Simulation summary

Crystal; Space group; Method; Result
Pd8GeP2; C2/m; r2SCAN; "free-carrier plasma energy without interband screening 4.32 eV; minimum unscreened plasma energy over polarizations 3.50 eV; lowest-energy plasmon 16.60 eV; −ε′/ε″ (633 nm) 0.10; αs (opaque sample) 42 %; visible light transmittance of a 10 nm film 27 %"
TiCoRuZn; F-43m; r2SCAN; "free-carrier plasma energy without interband screening 3.23 eV; lowest-energy plasmon 15.33 eV; αs (opaque sample) 42 %; visible light transmittance of a 10 nm film 18 %; mean imaginary part of the interband dielectric function from 800 to 2500 nm 41"
La3Rh2Ag2Si4; Immm; r2SCAN; "free-carrier plasma energy without interband screening 3.13 eV; minimum unscreened plasma energy over polarizations 2.97 eV; lowest-energy plasmon 13.89 eV; αs (opaque sample) 50 %; visible light transmittance of a 10 nm film 33 %; width of the hyperbolic frequency range 0.00 eV"
TiCuGa; Imma; r2SCAN; "free-carrier plasma energy without interband screening 4.12 eV; minimum unscreened plasma energy over polarizations 3.74 eV; lowest-energy plasmon 15.91 eV; −ε′/ε″ (633 nm) 0.13; αs (opaque sample) 43 %; visible light transmittance of a 10 nm film 29 %"
Co5PdPt2; I4/mmm; r2SCAN; "free-carrier plasma energy without interband screening 6.29 eV; minimum unscreened plasma energy over polarizations 6.22 eV; −ε′/ε″ (633 nm) 0.35; αs (opaque sample) 30 %; visible light transmittance of a 10 nm film 16 %; width of the hyperbolic frequency range 0.00 eV"
ScMg2Ag; I4/mmm; r2SCAN; "free-carrier plasma energy without interband screening 4.03 eV; minimum unscreened plasma energy over polarizations 3.41 eV; lowest-energy plasmon 11.32 eV; −ε′/ε″ (633 nm) 0.52; αs (opaque sample) 36 %; visible light transmittance of a 10 nm film 32 %"
Y4ZrPd15; P4/mmm; r2SCAN; "free-carrier plasma energy without interband screening 4.05 eV; lowest-energy plasmon 9.46 eV; αs (opaque sample) 50 %; visible light transmittance of a 10 nm film 15 %; width of the hyperbolic frequency range 0.00 eV; mean imaginary part of the interband dielectric function from 800 to 2500 nm 6.1"
V2CrMn; P4/mmm; r2SCAN; "free-carrier plasma energy without interband screening 5.08 eV; minimum unscreened plasma energy over polarizations 5.03 eV; lowest-energy plasmon 10.24 eV; αs (opaque sample) 44 %; visible light transmittance of a 10 nm film 19 %; width of the hyperbolic frequency range 0.00 eV"
BaNi2In2; P4/nmm; r2SCAN; "free-carrier plasma energy without interband screening 4.01 eV; minimum unscreened plasma energy over polarizations 2.66 eV; lowest-energy plasmon 10.46 eV; −ε′/ε″ (633 nm) 0.47; αs (opaque sample) 37 %; visible light transmittance of a 10 nm film 34 %"
ZrCrSi; I4/mmm; r2SCAN; "free-carrier plasma energy without interband screening 3.39 eV; minimum unscreened plasma energy over polarizations 2.42 eV; lowest-energy plasmon 17.66 eV; αs (opaque sample) 47 %; visible light transmittance of a 10 nm film 26 %; width of the hyperbolic frequency range 0.00 eV"
Sr2Ir2CuSi3; Amm2; r2SCAN; "free-carrier plasma energy without interband screening 2.98 eV; minimum unscreened plasma energy over polarizations 2.90 eV; lowest-energy plasmon 15.62 eV; αs (opaque sample) 50 %; visible light transmittance of a 10 nm film 32 %; width of the hyperbolic frequency range 0.00 eV"
ZnGa3Al4; Pmna; r2SCAN; "free-carrier plasma energy without interband screening 10.00 eV; lowest-energy plasmon 14.79 eV; −ε′/ε″ (633 nm) 2.7; αs (opaque sample) 8 %; visible light transmittance of a 10 nm film 8 %; width of the hyperbolic frequency range 0.00 eV"
Sr2Au3; Cmcm; r2SCAN; "free-carrier plasma energy without interband screening 3.99 eV; minimum unscreened plasma energy over polarizations 3.54 eV; lowest-energy plasmon 7.65 eV; −ε′/ε″ (633 nm) 0.35; αs (opaque sample) 47 %; visible light transmittance of a 10 nm film 46 %"
BaSr2In3; P4/mmm; r2SCAN; "free-carrier plasma energy without interband screening 4.80 eV; minimum unscreened plasma energy over polarizations 4.34 eV; lowest-energy plasmon 9.67 eV; −ε′/ε″ (633 nm) 0.51; αs (opaque sample) 35 %; visible light transmittance of a 10 nm film 33 %"
Pt2Cu3Zn8; C2/m; r2SCAN; "free-carrier plasma energy without interband screening 5.10 eV; minimum unscreened plasma energy over polarizations 4.83 eV; lowest-energy plasmon 13.02 eV; −ε′/ε″ (633 nm) 0.90; αs (opaque sample) 30 %; visible light transmittance of a 10 nm film 34 %"
SrMn4F12; Im-3m; r2SCAN+U; "free-carrier plasma energy without interband screening 2.42 eV; lowest-energy plasmon 2.07 eV; extent of the optically clear region above the plasmon energy 5.71 eV; −ε′/ε″ (633 nm) 1.3; αs (opaque sample) 56 %; visible light transmittance of a 10 nm film 99 %"
Nb2Co3Zn; P63/mmc; r2SCAN; "free-carrier plasma energy without interband screening 3.00 eV; minimum unscreened plasma energy over polarizations 2.94 eV; lowest-energy plasmon 18.72 eV; αs (opaque sample) 37 %; visible light transmittance of a 10 nm film 15 %; width of the hyperbolic frequency range 0.00 eV"
Mg4PdSn3; P4/mmm; r2SCAN; "free-carrier plasma energy without interband screening 7.90 eV; minimum unscreened plasma energy over polarizations 5.38 eV; lowest-energy plasmon 12.80 eV; −ε′/ε″ (633 nm) 2.2; αs (opaque sample) 18 %; visible light transmittance of a 10 nm film 27 %"
Sr2Au4Ge3Sb; P-4m2; r2SCAN; "free-carrier plasma energy without interband screening 4.40 eV; minimum unscreened plasma energy over polarizations 3.91 eV; lowest-energy plasmon 12.41 eV; −ε′/ε″ (633 nm) 0.27; αs (opaque sample) 40 %; visible light transmittance of a 10 nm film 35 %"
ScFe4Zn8; I4/mmm; r2SCAN; "free-carrier plasma energy without interband screening 2.94 eV; lowest-energy plasmon 13.66 eV; αs (opaque sample) 42 %; visible light transmittance of a 10 nm film 20 %; width of the hyperbolic frequency range 0.00 eV; mean imaginary part of the interband dielectric function from 800 to 2500 nm 37"
Y6Mg5Au; Cmmm; r2SCAN; "free-carrier plasma energy without interband screening 2.78 eV; minimum unscreened plasma energy over polarizations 2.43 eV; lowest-energy plasmon 11.56 eV; −ε′/ε″ (633 nm) 0.21; αs (opaque sample) 44 %; visible light transmittance of a 10 nm film 30 %"
RhPtBi2; P-3m1; r2SCAN; "free-carrier plasma energy without interband screening 6.31 eV; minimum unscreened plasma energy over polarizations 5.76 eV; lowest-energy plasmon 13.99 eV; −ε′/ε″ (633 nm) 0.67; αs (opaque sample) 31 %; visible light transmittance of a 10 nm film 26 %"
ScCu5Zn2; P4/mmm; r2SCAN; "free-carrier plasma energy without interband screening 6.09 eV; lowest-energy plasmon 13.36 eV; −ε′/ε″ (633 nm) 0.88; αs (opaque sample) 33 %; visible light transmittance of a 10 nm film 41 %; width of the hyperbolic frequency range 0.00 eV"
Sc2Ru3Sn; P-3m1; r2SCAN; "free-carrier plasma energy without interband screening 4.59 eV; minimum unscreened plasma energy over polarizations 4.40 eV; lowest-energy plasmon 13.47 eV; αs (opaque sample) 48 %; visible light transmittance of a 10 nm film 25 %; width of the hyperbolic frequency range 0.00 eV"
Fe3Ni2; R-3m; r2SCAN; "free-carrier plasma energy without interband screening 6.75 eV; minimum unscreened plasma energy over polarizations 6.11 eV; lowest-energy plasmon 11.51 eV; −ε′/ε″ (633 nm) 0.31; αs (opaque sample) 34 %; visible light transmittance of a 10 nm film 23 %"
Sc4NCl6; Pbam; r2SCAN; "free-carrier plasma energy without interband screening 1.76 eV; minimum unscreened plasma energy over polarizations 0.47 eV; lowest-energy plasmon 1.58 eV; extent of the optically clear region above the plasmon energy 0.00 eV; αs (opaque sample) 70 %; visible light transmittance of a 10 nm film 56 %"
Cr2NiRh2; C2/m; r2SCAN; "free-carrier plasma energy without interband screening 2.83 eV; minimum unscreened plasma energy over polarizations 2.56 eV; lowest-energy plasmon 9.73 eV; −ε′/ε″ (633 nm) 0.36; αs (opaque sample) 30 %; visible light transmittance of a 10 nm film 11 %"
Hf3MoB4; Pm; r2SCAN; "free-carrier plasma energy without interband screening 3.63 eV; minimum unscreened plasma energy over polarizations 2.61 eV; lowest-energy plasmon 21.46 eV; αs (opaque sample) 49 %; visible light transmittance of a 10 nm film 23 %; width of the hyperbolic frequency range 0.00 eV"
MoFe2Ni; P4/mmm; r2SCAN; "free-carrier plasma energy without interband screening 4.67 eV; minimum unscreened plasma energy over polarizations 4.59 eV; lowest-energy plasmon 15.87 eV; αs (opaque sample) 35 %; visible light transmittance of a 10 nm film 9 %; width of the hyperbolic frequency range 0.00 eV"
Sc2RuP; Amm2; r2SCAN; "free-carrier plasma energy without interband screening 3.17 eV; minimum unscreened plasma energy over polarizations 2.53 eV; lowest-energy plasmon 16.73 eV; αs (opaque sample) 43 %; visible light transmittance of a 10 nm film 20 %; width of the hyperbolic frequency range 0.00 eV"
Mg2Co6C; Fm-3m; r2SCAN; "free-carrier plasma energy without interband screening 3.36 eV; lowest-energy plasmon 16.09 eV; −ε′/ε″ (633 nm) 0.13; αs (opaque sample) 40 %; visible light transmittance of a 10 nm film 23 %; mean imaginary part of the interband dielectric function from 800 to 2500 nm 44"
NbPdSi; Pnma; r2SCAN; "free-carrier plasma energy without interband screening 2.82 eV; minimum unscreened plasma energy over polarizations 2.69 eV; lowest-energy plasmon 20.52 eV; αs (opaque sample) 46 %; visible light transmittance of a 10 nm film 20 %; width of the hyperbolic frequency range 0.00 eV"